DFT results

| Compound | Symmetry | System | Functional | Remark | Defect formation energy [eV] |
|---|---|---|---|---|---|
| AuHf4Rh | P4/mmm, No. 123 | neutral hafnium-site vacancy (V_Hf) (12-fold site), 24-atom supercell, elemental reference states | GGA-PBEsol | - | 3.37 |
| Mg2Pd5Au5 | C2/m | neutral Mg vacancy, 36-atom cell, from the pure elements | r²SCAN | - | 2.76 |
| WMo2VSe8 | Pmm2 | neutral H interstitial, 24-atom cell, from the pure elements | MACE-MPA-0 (machine-learned potential) | doubtful: it includes the strain energy of another functional's geometry | 0.51 |
| GaIn2Mg6 | P-62m, No. 189 | neutral magnesium-site vacancy (V_Mg) (13-fold site), 27-atom supercell, elemental reference states | vdW-DF-cx | doubtful: it includes the strain energy of another functional's geometry | 0.82 |
| Ga2Se2SrTe2 | Cccm, No. 66 | neutral strontium-on-tellurium antisite (Sr_Te), 28-atom supercell, elemental reference states | PBEsol+D3 | doubtful: it includes the strain energy of another functional's geometry | 0.39 |
| TlPdF3 | Pm-3m | neutral F vacancy, 40-atom cell, from the pure elements | PET-MAD-S 1.6 (machine-learned potential) | - | 3.12 |
| CdHgZn2S4 | Pm | neutral Cd-on-Zn antisite (site 2 of 2), 32-atom cell, from the pure elements | r²SCAN+SOC | doubtful: it includes the strain energy of another functional's geometry | 0.16 |
| GeSe4Sr3 | Pmn21, No. 31 | neutral strontium-site vacancy (V_Sr) (site 2 of 2), 32-atom supercell, elemental reference states | GGA-PBEsol | - | 5.61 |
| ordered Ga0.75Al0.25P0.875Sb0.125 | P1, No. 1 | neutral phosphorus-site vacancy (V_P) (site 5 of 7), 32-atom supercell, elemental reference states | MS-B86bl | doubtful: it includes the strain energy of another functional's geometry | 3.29 |
| GeNO2 | Pm, No. 6 | neutral nitrogen-site vacancy (V_N) (site 1 of 2), 32-atom supercell, elemental reference states | HSE06+D3(BJ) | doubtful: it includes the strain energy of another functional's geometry | 4.88 |
| Nb3Te5 | P1 | neutral Te vacancy (site 8 of 10), 32-atom cell, Te-rich | DFT-LDA | doubtful: it includes the strain energy of another functional's geometry | 3.93 |
| PbZrO3 (PZO) | P21/c, No. 14 | neutral oxygen-site vacancy (V_O) (next to 3 Zr), 40-atom supercell, elemental reference states | HSE | - | 6.14 |
| In3Se8Sn3 | R-3m, No. 166 | neutral helium interstitial (He_i), 28-atom supercell, elemental reference states | MACE-MPA-0 (machine-learned potential) | - | 0.11 |
| Hf3Ir2Mn | P4/mmm, No. 123 | neutral iridium-on-manganese antisite (Ir_Mn), 24-atom supercell, elemental reference states | MACE-MPA-0 (machine-learned potential) | - | -1.14 |
| K2PbSeTe | P21/m, No. 11 | neutral tellurium-on-selenium antisite (Te_Se), 40-atom supercell, elemental reference states | r²SCAN | - | 0.48 |
| HfMgO4Zn | Imma, No. 74 | neutral magnesium-on-hafnium antisite (Mg_Hf), 28-atom supercell, elemental reference states | r²SCAN | doubtful | 7.62 |